1. Ba2Mn3As2O2 (space group No. 119), Ge on the As site (GeAs), 1 in every 8 substituted: HSE total spin magnetic moment of the cell 19 μB, highest spin moment of any atom 3.980 μB
2. LuAuGe (space group No. 186): PET-OMat-S (machine-learned potential) enthalpy of formation -0.78 eV/atom
3. SiGe (space group No. 12): r²SCAN (remark: doubtful: it includes the strain energy of another functional's geometry) enthalpy of formation 0.01 eV/atom
4. ThCo2As2 (space group P4/nmm), (100) surface, 8.3 Å film: DFT-LDA (remark: doubtful) E_vac − EF 4.25 eV